Computed values

* CsFeMo2O8 (P-3): r2SCAN+rVV10 (remark: not the ground state) calculated widest band gap in the vicinity of the Fermi level 2.007 eV, calculated HOMO-LUMO energy gap ΔE_HL 2.007 eV